First-principles data

Compound & Symmetry & Case & Theory & Remark & Result \\
\hline
AuAgGe4P4 & P2/c & - & HSE06 & - & mean density of states in a window of roughly ±0.4 eV centred on E$_F$ 0.264 states/eV per atom \\
BaPdSn & #198 & - & PBEsol & - & mean density of states in a window of roughly ±0.4 eV centred on E$_F$ 0.375 states/eV per atom \\
Sr2Ga3Al5 & C222 & - & BEEF-vdW & - & mean density of states in a window of roughly ±0.4 eV centred on E$_F$ 0.271 states/eV per atom \\
BaZnGa & #187 & V$_{Ga}^{×}$, 24-site supercell & r²SCAN & - & mean density of states in a window of roughly ±0.4 eV centred on E$_F$ 0.712 states/eV per atom \\
Zr$_5$Te$_4$ & #87 & - & HSE03 & - & mean density of states in a window of roughly ±0.4 eV centred on E$_F$ 0.563 states/eV per atom \\
La$_2$Au$_4$Al$_3$Si & #115 & Zn$_{Au}$ (site 1 of 3), sublattice concentration 1/16 & r²SCAN & - & mean density of states in a window of roughly ±0.4 eV centred on E$_F$ 0.443 states/eV per atom \\
CrNi$_5$ & #38 & - & PBEsol & - & mean density of states in a window of roughly ±0.4 eV centred on E$_F$ 1.616 states/eV per atom; spin polarisation in the vicinity of the Fermi level -7.04 %; highest spin moment of any atom 0.312 μ_B \\
θ-TaN & - & H$_{N}$, x_H = 25% & MS1 & - & mean density of states in a window of roughly ±0.4 eV centred on E$_F$ 0.324 states/eV per atom \\
Ca$_2$LaAlN & #123 & Ca$_{La}^{×}$, 30-site supercell & r2SCAN+SOC & - & mean density of states in a window of roughly ±0.4 eV centred on E$_F$ 0.695 states/eV per atom \\
ordered In$_{2.5}$Ga$_{0.5}$S$_4$ & #82 & In$_{i}^{×}$, 28-site supercell & PBEsol & - & mean density of states in a window of roughly ±0.4 eV centred on E$_F$ 0.249 states/eV per atom \\
ZrRhAs & #62 & - & LDA & doubtful: the average over energy may be far from the value at the Fermi level itself, and can even change the other way & mean density of states in a window of roughly ±0.4 eV centred on E$_F$ 0.315 states/eV per atom \\
TiAlTa$_2$C$_4$ & #10 & V$_{Ta}^{×}$ (site 2 of 2), 32-site supercell & HSE06 & - & mean density of states in a window of roughly ±0.4 eV centred on E$_F$ 0.165 states/eV per atom \\